We ran r2SCAN meta-GGA on Cu2IBr (space group I-42d) and found that its net spin moment is 0.00 μB per atom.
We ran r2SCAN meta-GGA on tetragonal VPd₆Ga (space group P4/mmm, No. 123) and found that its net spin moment is 0.00 μB per atom.
When orthorhombic BaSr₃Pt₅ (space group Pmc2₁, No. 26) is calculated with r2SCAN meta-GGA, the net spin moment is 0.00 μB per atom.
When LiY2O2N (space group R3m) is calculated with r2SCAN+rVV10, the net spin moment is 0.00 μB per atom.